Formula, Symmetry, Case, Theory, Remark, CQ(⁴⁷Ti) [MHz]
rutile TiO2, P42/mnm, "Ga on Ti's site next to a vacancy of O, charge 0, spin 1/2, about C1 symmetry, nucleus: Ti with 6 O at 1.86 to 2.03 Å, 2.83 Å from the atom with the most spin", DD-PBE0 on HSE06 geometries, not checked against measurements; the defect's images may have set the spin's place, 23.1